A Si atom (bonded to 4 Cl, and to N of the surface) of intact adsorbed SiCl4 on amorphous Si₃N₄ bearing 4.3 NH₂ groups and 4.3 NH groups per square nanometer (adsorption density 0.86 nm⁻²) was studied in HSE06 ΔSCF on r2SCAN+rVV10 geometries (remark: its lab check passed, but had no case like this; one small patch, and a learned potential made the glass; the surface is metastable, as it has a lower form; a bond of the surface opens), where its core-level Si 2p3/2 binding energy (from the vacuum level of the adsorbate-free surface, calibrated to one measured line) equals 106.87 eV and its core-level Si 2p3/2 binding-energy shift (relative to the substrate's own line) equals 1.60 eV. SiBr₃I on Si-terminated TaSi₂(101̄2) was studied in optB88-vdW//rev-vdW-DF2 (remark: the same calculation in rev-vdW-DF2 missed its lab check), where its adsorption energy (negative if bound) equals -0.64 eV and its formation energy (against HBr(g), SiH4(g), HI(g) and H2(g)) equals -3.63 eV. the gas-phase dissociative electron attachment e⁻ + Ru(allyl)Cl(CO)2 → Ru(allyl)Cl(CO)⁻ + CO was studied in ωB97M-V//ωB97X-D3(BJ) (remark: not checked against measurements), where its thermochemical threshold energy at 0 K equals -0.63 eV. the fcc Rh(111) / 7.1 Cl atoms per nm² / fcc Rh(111) junction (listed from the bottom up, close-packed rows parallel, the two leads twinned) was studied in r²SCAN (remark: this method missed its lab check; an idealized interface), where its work of separation (at the weakest cut) equals 1.53 J/m². Within r2SCAN+rVV10//rev-vdW-DF2, the surface reaction Al(CH₃CH(CH₂)CH₃)Cl(ads) → AlCl(ads) + CH₃CH(CH₂)CH₃(ads) on IrAl(110) with Al/Ir termination (remark: this method puts whole depositions too far uphill) is found to have a reaction energy (each species adsorbed separately) of -0.34 eV. The reaction MoCl5 → MoCl4* + Cl* at a full inhibitor layer of butylamine (bound by BuNH2 → C4H10N* + ½ H2; 5.6 per nm²) on pristine TiN(100) (1.78 nm² periodic slab, gas held at 10 Pa) was studied in transition-state theory on rev-vdW-DF2//r2SCAN+rVV10 (remark: not checked against measurements; from a constrained structure, not a true saddle; the adsorbed precursor is ionized, so this holds only at about one per cell; with estimated vibrations), where its log10 of the rate constant of the reaction from the adsorbed state in s⁻¹ (400 °C) equals 5.3. Within harmonic transition-state theory on r2SCAN+rVV10//rev-vdW-DF2, the fragmentation of surface-bound Al(CH₃CH(CH₂)CH₃)Br into AlBr and CH₃CH(CH₂)CH₃ adsorbates on the aluminum-terminated (110) facet of Al₃Ti (remark: the same calculation in rev-vdW-DF2 missed its lab check on barriers) is found to have a log10 of the forward rate constant in s⁻¹ (200 °C) of 7.5, a log10 of the forward rate constant in s⁻¹ (300 °C) of 8.6, a log10 of the forward rate constant in s⁻¹ (400 °C) of 9.1 and a log10 of the backward rate constant in s⁻¹ (300 °C, per site at unit coverages) of 13.1. Within LAK on r2SCAN geometries, an O atom (bonded to 3 In; 3.35 Å from the defect) at an O vacancy holding one H (charge -1; as H on metal; the missing O was bonded to 4 In; nearest metals In at 1.9 Å, In at 2.1 Å, In at 2.3 Å, In at 2.6 Å and Zn at 3.1 Å) in amorphous InZnO_x (In/Zn = 1/1) (remark: such values missed their lab check; a learned potential made the glass; it may ionize in a larger cell; metals trap two of the electrons, and in HSE06 such forms are almost never as stable as charge +1) is found to have a quadrupole coupling C_Q of ¹⁷O of 4.79 MHz. Within LAK on r2SCAN geometries, an H atom (neighbours In at 2.05 Å (which has 6 O), In at 2.19 Å (5 O); nearest O at 1.81 and 2.40 Å) at an O vacancy holding two H (charge +1; as two H on metals; the missing O was bonded to 1 In and 2 Ga; nearest metals Ga at 1.8 Å, In at 2.4 Å, In at 3.1 Å, Ga at 3.3 Å and Ga at 3.4 Å) in amorphous InGaO_x (In/Ga = 1/2) (remark: a learned potential made the glass; this form is never the stable one in HSE06) is found to have an isotropic ¹H hyperfine coupling of 802 MHz, a principal ¹H hyperfine value (smallest in size) of 796 MHz, a principal ¹H hyperfine value (middle in size) of 802 MHz and a principal ¹H hyperfine value (largest in size) of 808 MHz. an isolated neutral Ar–Ta atom pair (lowest-energy state found, separate α and β spatial orbitals) was studied in scalar-relativistic r2SCAN, where its expectation value of S² (0.3 Å apart) equals 3.76, its expectation value of S² (0.35 Å apart) equals 3.76, its expectation value of S² (0.4 Å apart) equals 0.78, its expectation value of S² (0.45 Å apart) equals 0.77, its expectation value of S² (0.5 Å apart) equals 0.77 and its expectation value of S² (0.6 Å apart) equals 3.75. Within GGA-PBEsol, Cl at the coincidence interface of Ru(0001) with Al-terminated α-Al2O3(0001) (one solute atom per 0.76 nm², matched at 3:1 surface cells, rotated by 30°, Al2O3 strained by -1.6% and -1.6%) (remark: not checked against measurements; an idealized interface, with no sites tried inside the Al2O3; the cell's two interfaces act on each other across the thin layer; a lower structure may exist) is found to have a segregation energy from a substitutional site in bulk Ru (negative if bound) (most stable site) of -1.80 eV. An In atom (bonded to 4 O at 2.04 to 2.11 Å) in amorphous mixed oxide of indium, gallium and zinc in the atomic proportions 2:1:1 (melt-quench model no. 6, without defects) was studied in r²SCAN (remark: such values missed their lab check, which had only other elements; a learned potential made the glass), where its quadrupole coupling C_Q of ¹¹⁵In equals 109 MHz and its field-gradient asymmetry η equals 0.44. A Hf atom (bonded to 7 O at 1.94 to 2.53 Å and 1 H at 2.01 Å; bonded to the added H; 1.5 Å into the orthorhombic Hf0.5Zr0.5O2 from the interface) at interstitial H (charge -1; 3.4 Å into the orthorhombic Hf0.5Zr0.5O2 from the interface) in a stack of o-Hf₀.₅Zr₀.₅O₂(100) on a-SiO₂ was studied in HSE06 ΔSCF (remark: atoms' shifts narrowly missed their lab check; one small model of the interface; the alloy is an ordered stand-in; the frozen core made Hf's shifts 21% too large in test molecules), where its core-level Hf 4f binding-energy shift (relative to the mean line inside the orthorhombic Hf0.5Zr0.5O2 without the defect) equals -0.55 eV. the gas-phase reaction WCl5(OtBu) → WCl5 + OtBu was studied in PBE0-D3(BJ) (remark: not checked against measurements; spin-orbit coupling is treated only roughly), where its bond dissociation enthalpy at 298 K equals 274.4 kJ/mol and its reaction entropy at 298 K and 1 bar equals 188 J/(mol K). A F interstitial complexed with Ga-site Al in GaN (charge +1, Cs symmetry, atom: the defect's Al, with 1 F and 3 N as neighbours) was studied in r²SCAN, where its on-site force constant (stiffest axis, with all other atoms held) equals 26.3 eV/Å², its on-site force constant (middle axis, with all other atoms held) equals 25.2 eV/Å² and its on-site force constant (softest axis, with all other atoms held) equals 13.6 eV/Å². solid W(C6H9)(C5H5)(CO)2 (C6H9 has SMILES C1=CCCC[CH-]1) (molecular crystal, space group P21/c, 4 formula units per primitive cell, hypothetical packing copied from the Cr analogue) was studied in r2SCAN+rVV10//rev-vdW-DF2 (remark: the same calculation in rev-vdW-DF2 missed its lab check on differences between like compounds), where its static sublimation energy (no vibrations) equals 118.9 kJ/mol and its sublimation enthalpy at 298 K (estimated as the static energy minus 2RT) equals 113.9 kJ/mol. An O atom (bonded to 1 In, 1 Ga and 1 Zn; 2.67 Å from the defect) at interstitial H (charge -1; as H on metal; nearest metals Zn at 1.6 Å, Zn at 1.7 Å, In at 3.3 Å, Zn at 3.4 Å and Zn at 3.4 Å) in amorphous InGaZnO4 of low density (5.24 g/cm³) was studied in r²SCAN (remark: not checked against measurements; a learned potential made the glass; usually not the lowest form at this charge; without the cell's charged background, about 0.2 eV higher per unit of positive charge; with the core hole its sign may differ), where its initial-state O 1s binding-energy shift (relative to its element's mean in the defect-free film) equals 0.21 eV and its initial-state O 1s binding-energy shift (relative to the same atom without the defect) equals -0.09 eV. BF₃ adsorbed on the Mo (321) facet was studied in rev-vdW-DF2 (remark: this method missed its lab check on binding energies), where its harmonic free energy of adsorption at 10 Pa (200 °C) equals 0.40 eV, its harmonic free energy of adsorption at 10 Pa (300 °C) equals 0.64 eV and its harmonic free energy of adsorption at 10 Pa (400 °C) equals 0.87 eV. the aqueous SiH₂(GeH₃)-GeH₃ + HF reaction (Si–Ge cleavage, SiGe cluster model) (with 3 extra explicit water molecules and 1 M etchant, via an associative route) was studied in r2SCAN-D4/SMD//B3LYP-D4 (remark: this method missed its lab check), where its Gibbs energy of the reactant complex relative to the separated reactants (25 °C) equals 27.6 kJ/mol, its Gibbs energy of the first intermediate relative to the separated reactants (adduct, 25 °C) equals 73.2 kJ/mol, its Gibbs energy of the second transition state relative to the separated reactants (Si-Ge breaks, 25 °C) equals 90.7 kJ/mol, its Gibbs energy of the second intermediate relative to the separated reactants (with the bond broken and a new group on the center, 25 °C) equals 89.1 kJ/mol and its Gibbs energy of the product complex relative to the separated reactants (25 °C) equals -23.2 kJ/mol. SiBr₂ adsorbed on Si-terminated t-MoSi₂(112) was studied in optB88-vdW//rev-vdW-DF2 (remark: the same calculation in rev-vdW-DF2 missed its lab check), where its adsorption energy (negative if bound) equals -2.19 eV and its formation energy (against HBr(g), SiH4(g) and H2(g)) equals -2.46 eV. An O-site vacancy in theta-Al₂O₃ (C2/m, No. 12) (charge +1, spin 1/2, on the O site with 3 Al at a mean 1.83 Å, about Cs symmetry, nucleus: Al with 5 O at 1.84 to 1.97 Å, 3.43 Å from the atom with the most spin, mean of 2 alike) was studied in DD-PBE0 on HSE06 geometries (remark: this charge is never the stable one; the isotropic part lacks core polarization), where its isotropic ²⁷Al hyperfine coupling a equals 39.6 MHz and its axial ²⁷Al hyperfine coupling b (A∥ = a + 2b) equals 5.79 MHz. Within G₀W₀@r2SCAN + r2SCAN relaxation energies, Mo on Ti's site in rutile TiO2 (P42/mnm) (remark: less sure for a partly filled d or f shell; the host's gap is unsure; not converged with the cell's size; not checked against measurements) is found to have a transition level above valence band (+2/+1) of 2.15 eV. Within RPBE//r2SCAN+rVV10, the reaction C2H3O2* → CH3* + CO2 at a full inhibitor layer of acetic acid (bound by AcOH → C2H3O2* + ½ H2; 7.4 per nm²) on bare W(110) slab (1.48 nm² supercell) (remark: r2SCAN+rVV10 missed its lab check on layers' densities and losses; a higher saddle may lie on the way) is found to have an activation barrier of 3.61 eV. the reaction TiH₄(g) + e⁻ → TiH₃⁻(g) + H(g) was studied in B2GP-PLYP-D3(BJ)//ωB97X-D3(BJ) (remark: not checked against measurements), where its thermochemical threshold energy at 0 K equals 1.18 eV.